First-principles data

When a (110)-oriented film of IrCo2Al (t ≈ 7 Å, outermost Al atoms replaced with Cu) is calculated with r2SCAN meta-GGA, the theoretical energy gap is 0.0 eV.
When the (1 0 0) face of orthorhombic Cd2Zn3S3Se2 (space group Imm2, #44) (6.0 Å thick film) is calculated with HSEsol+SOC, the theoretical energy gap is 2.6 eV.
We ran HSE06 hybrid DFT on monoclinic Mo3WRh8 (space group Cm, #8) and found that its theoretical energy gap is 0.0 eV.
We ran GAM on the (1 0 0) face of orthorhombic BaMg5Pt2 (space group Immm, #71) (10.8 Å thick film) and found that its theoretical energy gap is 0.0 eV.
When tetragonal Ta4NbMo5 (space group P4/mmm, #123) is calculated with HSEsol, the theoretical energy gap is 0.0 eV.
We ran r2SCAN+rVV10 on the (0 0 1) face of tetragonal ZrCo4Ge6 (space group I-42m, #121) (8.5 Å thick film) and found that its theoretical energy gap is 0.0 eV.
When Na2TiTeO6 (space group R3) is calculated with HSE06 hybrid DFT, the theoretical energy gap is 4.5 eV.
We ran HSE06 hybrid DFT on LiCuGa2Se4 (space group I-42m) and found that its theoretical energy gap is 1.6 eV.
We ran HSE06 hybrid DFT on a (110)-oriented film of CrZn4 (around 13 Å thick, {210} surface in the parent cubic setting, substitutional Ag on the outermost Zn sites) and found that its theoretical energy gap is 0.0 eV.
When the (0 0 1) face of orthorhombic CrIr3 (space group Pmmn, #59) (9.3 Å thick film) is calculated with vdW-DF-C09, the theoretical energy gap is 0.0 eV.
We ran vdW-DF3-opt1 on hexagonal Zr2V3Pt (space group P63/mmc, #194) and found that its theoretical energy gap is 0.0 eV.
We ran HISS+SOC on the (0 0 1) face of orthorhombic Ca2GeS4 (space group Fddd, #70) (11.3 Å thick film) and found that its theoretical energy gap is 3.8 eV.
When the (0 1 0) face of monoclinic In2Ga3N3As2 (space group Cm, #8) (3.6 Å thick film) is calculated with HISS, the theoretical energy gap is 2.9 eV.
When the (1 0 0) face of orthorhombic La2OSe2 (space group Cmc21, #36) (8.3 Å thick film) is calculated with vdW-DF3-opt2, the theoretical energy gap is 1.9 eV.
We ran r2SCAN+D3(BJ) on a sheet of WSTe (space group Pm) (1 layer) and found that its theoretical energy gap is 1.3 eV.
We ran PBEsol+DMFT on tetragonal LiZnSc4Ni2 (space group P4/mmm, #123) and found that its theoretical energy gap is 0.0 eV.
When the (0 0 1) face of tetragonal PtPd4Cu4 (space group I4/mmm, #139) (7.4 Å thick film) is calculated with r2SCAN meta-GGA, the theoretical energy gap is 0.0 eV.
We ran HSE12+SOC on hexagonal BeZn2STe2 (space group P63mc, #186) and found that its theoretical energy gap is 1.4 eV.
When monoclinic BaScCuSe3 (space group P21/m, #11) is calculated with HSEsol, the theoretical energy gap is 1.3 eV.
We ran DFT (PBEsol) on BaCu2InS4 (space group I-42m) and found that its theoretical energy gap is 0.0 eV.
In the lab, bulk GeTe (amorphous) shows an optical gap of 0.7 eV (298 K, Tauc extrapolation, optical absorption). We ran HSE03+SOC on a sheet of GeTe (space group P3m1) (2 layers) and found that its theoretical energy gap is 1.0 eV.
We ran HISS on rhombohedral Sc2Te3 (space group R-3, #148) and found that its theoretical energy gap is 1.3 eV.
When the (11-20) face of hexagonal InAu2Sb (space group P-6m2, #187) (6.5 Å thick film) is calculated with r2SCAN meta-GGA, the theoretical energy gap is 0.0 eV.
We ran TM on the (0001) face of rhombohedral Sn2Se3 (space group R-3c, #167) (6.5 Å thick film) and found that its theoretical energy gap is 0.7 eV.